DFT results

| compound | space group | functional | remark | result |
|---|---|---|---|---|
| MnScF5 | C2/c | r2SCAN+U | elastically unstable | elastic constant C46 7.6 GPa |
| Sc₂Zr₃In₃ | Pmmm, orthorhombic | DFT (r2SCAN) | - | elastic constant C11 120 GPa; elastic constant C12 55.7 GPa; elastic constant C13 82.9 GPa; elastic constant C22 130 GPa; elastic constant C23 69.6 GPa; elastic constant C33 91.5 GPa |
| YSc₂Ru₃ | P4/mmm, tetragonal | DFT (r2SCAN) | - | elastic constant C11 245 GPa; elastic constant C12 84.8 GPa; elastic constant C13 85.8 GPa; elastic constant C33 250 GPa; elastic constant C44 40.3 GPa; elastic constant C66 39.2 GPa |
| Sr₃CaGa₂ | Immm, orthorhombic | DFT (r2SCAN) | - | elastic constant C44 8.5 GPa; elastic constant C55 10.2 GPa; elastic constant C66 13.9 GPa |